With PBE, we obtain for Sc3Ta3Cd2 (#115) an a-axis length of 4.361 Å, a lattice parameter c of 8.497 Å, a ρ_calc of 9.274 g cm⁻³, an average nearest-neighbor distance ⟨d_NN⟩ of 2.990 Å, a minimum first-shell distance around Ta of 2.939 Å and a maximum first-shell bond length around tantalum of 3.153 Å.

With PBEsol, we obtain for PbSi3Ge4 (#156) (-1.5% equibiaxial strain in (0001)) an a-axis length of 3.951 Å, a lattice parameter c of 27.12 Å, a ρ_calc of 5.271 g cm⁻³, an average nearest-neighbor distance ⟨d_NN⟩ of 2.427 Å, a minimum first-shell distance around Ge of 2.386 Å and a maximum first-shell bond length around germanium of 2.724 Å.